Calculated properties

r2SCAN+rVV10 run on densified vitreous SiO2, reaction Si-O + NH3 → Si-NH2 + H-O of one molecule with one Si-O bond, attack at the Si of one SiO4 unit, 1.62 Å bond taken as typical, leaving O shared by 2 Si with a bridging angle of 125° (remark: the glass is a bond-switching model; a higher saddle may lie on the way) finished: ZPE correction to the TS energy (relative to the gas-phase molecule and the empty glass) = 0.03 eV
ωB97M(2) with measured sublimation enthalpies and rev-vdW-DF2's formation energy of the solid run on the reaction 2 MoOCl4(g) + 2 SiH3CH3(g) → MoSi2(s) + MoO2Cl2(g) + 3 Cl2(g) + 3 H2(g) + 2 CH3(g) (remark: the same calculation in ωB97M-V missed its lab check) finished: ΔHr at 298 K = 7.89 eV